Computed values

At the HSE06 level, a Mg-for-Hf substitution in monoclinic HfO2 [P21/c] (charge -1, spin 1/2, about C1 symmetry, nucleus: O with 2 Hf at 1.98 to 2.00 Å and 1 Mg at 2.13 Å, 2.77 Å from the atom with the most spin) (remark: this charge is never the stable one) shows a p-projected spin magnetization within the atom's PAW sphere of 0.019 electrons.
At the HSE06 level, a H interstitial complexed with a N-for-O substitution in quartz (SiO2) [P3221] (charge -1, spin 1/2, about C1 symmetry, nucleus: O with 2 Si at 1.60 to 1.69 Å, 2.87 Å from the atom with the most spin) (remark: this charge is never the stable one) shows a p-projected spin magnetization within the atom's PAW sphere of 0.056 electrons.
At the HSE06 level, a vacant Si site complexed with a Ge-for-Si substitution in β-Si3N4 (charge -1, spin 1/2, about C1 symmetry, nucleus: N with 3 Si at 1.74 to 1.75 Å, 2.6 Å from the atom with the most spin) shows a p-projected spin magnetization within the atom's PAW sphere of 0.065 electrons.
At the HSE06 level, a Cu-for-Ga substitution in wurtzite GaN [P63mc] (charge 0, spin 1, about Cs symmetry, nucleus: N with 3 Ga at 1.91 to 1.95 Å and 1 Cu at 1.96 Å, 1.96 Å from the atom with the most spin, mean of 2 alike) shows a p-projected spin magnetization within the atom's PAW sphere of 0.109 electrons.
At the HSE06 level, an Ag-for-Ga substitution in InGaZnO4 [P2/m] (Ga and Zn ordered in rows, charge -1, spin 1/2, about Cs symmetry, nucleus: O with 2 Zn at 1.91 Å, 1 Ga at 1.96 Å and 1 Ag at 2.23 Å, 2.23 Å from the atom with the most spin) shows a p-projected spin magnetization within the atom's PAW sphere of 0.057 electrons.
According to HSE06, a Sn-for-Zn substitution in wurtzite ZnO [P63mc] (charge +1, spin 1/2, about C3v symmetry, nucleus: O with 4 Zn at 1.95 to 1.97 Å, 4.99 Å from the atom with the most spin, mean of 3 alike) (remark: probably depends on the cell's size) has a p-projected spin magnetization within the atom's PAW sphere of 0.003 electrons.
According to HSE06, a Sn-for-Al substitution in α-Al2O3 [R-3c] (charge 0, spin 1/2, about C3 symmetry, nucleus: O with 3 Al at 1.85 to 1.97 Å and 1 Sn at 2.21 Å, 2.21 Å from the atom with the most spin, mean of 3 alike) (remark: this charge is never the stable one) has a p-projected spin magnetization within the atom's PAW sphere of 0.024 electrons.
According to HSE06, a N interstitial in monoclinic Ga2O3 (charge +1, spin 1, about Cs symmetry, nucleus: N with 1 O at 1.22 Å and 2 Ga at 2.04 to 2.05 Å, part of the defect and with the most spin) has a p-projected spin magnetization within the atom's PAW sphere of 0.731 electrons.
At the HSE06 level, a vacant O site in ordered Hf0.5Zr0.5O2 [Pc] (polar orthorhombic phase, Hf and Zr in alternate (001) planes, charge +1, spin 1/2, on the O site with 1 Hf and 2 Zr at a mean 2.11 Å, about C1 symmetry, nucleus: O with 2 Zr at 2.11 to 2.36 Å and 2 Hf at 2.18 to 2.19 Å, 4.5 Å from the atom with the most spin) shows a p-projected spin magnetization within the atom's PAW sphere of 0.015 electrons.
At the HSE06 level, a P-for-Si substitution in sinoite (Si2N2O) (charge 0, spin 1/2, about C1 symmetry, nucleus: O with 1 Si at 1.65 Å and 1 P at 1.69 Å, 1.69 Å from the atom with the most spin) (remark: this charge is never the stable one) shows a p-projected spin magnetization within the atom's PAW sphere of 0.118 electrons.
At the HSE06 level, Cu on Ti's site in rutile TiO2 [P42/mnm] (charge -1, spin 1, about D2h symmetry, nucleus: O with 2 Ti at 1.90 to 1.92 Å and 1 Cu at 1.99 Å, 1.99 Å from the atom with the most spin, mean of 4 alike) shows a p-projected spin magnetization within the atom's PAW sphere of 0.131 electrons.